When NH2NH adsorbed on Ru(0001) precovered with 1.9 (EtCp) per nm² (1.59 nm² cell) is calculated with RPBE//rev-vdW-DF2 (remark: the same calculation in rev-vdW-DF2 missed its lab check on clean surfaces; the clean surface's cell may differ in width), the change in adsorbate binding energy from the clean surface (positive = weakened, negative = strengthened) is 0.53 eV. We ran PBEsol (partly with r²SCAN force constants) + T-matrix and Boltzmann transport on F on P's site in zinc-blende AlP (space group F-43m) (neutral, F relaxed off the site, like an interstitial beside a vacancy, 1e20 defects/cm³) (remark: the same calculation in r2SCAN missed its lab check) and found that its thermal conductivity (lattice part, 200 K) is 49.2 W/(m·K), its thermal conductivity (lattice part, 400 K) is 27.7 W/(m·K) and its thermal conductivity (lattice part, 600 K) is 19.9 W/(m·K).